Simulation summary

Crystal	System	Theory	Remark	log10 of the first-order rate constant for reaction of the adsorbed species, in s⁻¹, at 250 °C
amorphous SiO2 with 4.1 OH per nm²	reaction [C11H19O2]* + HfCp(NMe2)3 → NMe2* + [C11H19O2]Hf(C5H5)(NMe2)2 (HfCp(NMe2)3 = (cyclopentadienyl)tris(dimethylamido)hafnium) at a full inhibitor layer of 2,2,6,6-tetramethyl-3,5-heptanedione (enol) (bound by Hthd + OH* → C11H19O2* + H2O; 1.4 per nm²), 1.45 nm² cell, gas at 10 Pa	transition-state theory on ωB97M-V//r2SCAN+rVV10	not checked against measurements; from a constrained structure, not a true saddle; one patch of a glass that a learned potential made; the reference layer relaxed to a lower form; the slab has a lower form; with estimated vibrations	-31.0
clean W(110)	reaction Ru(tmm)(CO)3 → C7H5O3Ru* + H* (by C-H scission; Ru(tmm)(CO)3 = tricarbonyl(trimethylenemethane)ruthenium) at a full inhibitor layer of 3-hexyne (bound by hexyne → C6H9* + ½ H2; 3.4 per nm²), A = 1.48 nm², P = 10 Pa	transition-state theory on rev-vdW-DF2//r2SCAN+rVV10	not checked against measurements; the top may be a constrained point on the way into the layer; with estimated vibrations	-17.9
clean Ru(0001)	reaction [C6H17N2Si]* + RuCpEt(CO)2 → [C6H17N2Si]Ru(C5H5)Et(CO)* + CO (RuCpEt(CO)2 = dicarbonyl(cyclopentadienyl)(ethyl)ruthenium) at a full inhibitor layer of bis(dimethylamino)dimethylsilane (bound by SiMe2(NMe2)2 → SiC6H17N2* + ½ H2; 1.9 per nm²), A = 1.57 nm², P = 10 Pa	transition-state theory on optB88-vdW//r2SCAN+rVV10	not checked against measurements; an unconfirmed saddle; with estimated vibrations	-10.4
a-Si$_{3}$N$_{4}$ with an areal density of 4.3 per nm² for NH$_{2}$ and 4.3 per nm² for NH	reaction N-H* + Ru(PhEt)(Et-chd) → N-Ru(PhEt)(Et-chd·H)* (Ru(PhEt)(Et-chd) = (1-ethyl-1,4-cyclohexadiene)(ethylbenzene)ruthenium), A = 1.16 nm², P = 10 Pa	transition-state theory on HSE06-D3(BJ)//r2SCAN+rVV10	r2SCAN+rVV10 missed its lab check on sticking probabilities; a lower path may exist; crowded by its periodic images; its edge-sharing tetrahedra may be unusually reactive; one patch of a glass that a learned potential made; the slab has a lower form; with estimated vibrations	-6.8
amorphous HfO$_{2}$ with 6.7 OH per 100 Å² of surface	reaction [C6H6N]* + HfCl4 → Cl* + [C6H6N]HfCl3 at a full inhibitor layer of aniline (bound by aniline + OH* → C6H6N* + H2O; 4.2 per nm²), less one molecule per cell,, A = 1.19 nm², P = 10 Pa	transition-state theory on rev-vdW-DF2//r2SCAN+rVV10	not checked against measurements; from a constrained structure, not a true saddle; one patch of a glass that a learned potential made; the products lie above the transition state; with estimated vibrations	7.1
clean Cu(111)	reaction HfCp(NMe2)3 → Hf(C5H5)(NMe2)2* + NMe2* (HfCp(NMe2)3 = (cyclopentadienyl)tris(dimethylamido)hafnium) at a full inhibitor layer of 2,2,6,6-tetramethyl-3,5-heptanedione (enol) (bound by Hthd → C11H19O2* + ½ H2; 1.3 per nm²), A = 1.48 nm², P = 10 Pa	transition-state theory on rev-vdW-DF2//r2SCAN+rVV10	not checked against measurements; an unconfirmed saddle; the inhibitors move aside, over an unknown barrier; with estimated vibrations	-11.1
amorphous Al$_{2}$O$_{3}$ with 7.2 OH per 100 Å² of surface	reaction [C2H5O]* + HfCl4 → Cl* + [C2H5O]HfCl3 at a full inhibitor layer of ethanol (bound by EtOH + OH* → C2H5O* + H2O; 5.4 per nm²), less one molecule per cell,, A = 1.11 nm², P = 10 Pa	transition-state theory on optB88-vdW//r2SCAN+rVV10	not checked against measurements; from a constrained structure, not a true saddle; one patch of a glass that a learned potential made; the products lie above the transition state; the slab has a lower form; with estimated vibrations	2.5